[SevenNet-l3i5 (machine-learned potential)] CdZn4Se2Te3 (space group R3m): enthalpy of formation = -0.55 eV per atom